Calculated properties

HSE06 hybrid DFT run on Li3ClI2 (Imm2, orthorhombic), neutral Ar(i) center, vs. pure elements, 30 atoms/cell finished: formation energy E_f = 1.04 eV
r2SCAN meta-GGA run on Ca3Mg2Ga4 (C2/m, monoclinic), neutral H(i) center, vs. pure elements, 27 atoms/cell finished: formation energy E_f = -0.31 eV
vdW-DF-cx run on In2Ga3Al2N7 (Cm, monoclinic), neutral v(N) center (next to 2 Al, 1 Ga and 1 In), vs. pure elements, 42 atoms/cell (remark: doubtful: it includes the strain energy of another functional's geometry) finished: formation energy E_f = 4.36 eV
DFT (PBEsol) run on CdHg2STe2 (C2, monoclinic), neutral v(Te) center, vs. pure elements, 24 atoms/cell finished: formation energy E_f = 1.18 eV